First-principles data

ScCu₂PS₂ (I4/mmm), uniaxial strain ε = -2% along [100] by PBEsol (remark: doubtful) => average strain perpendicular to the loading direction 0.682 %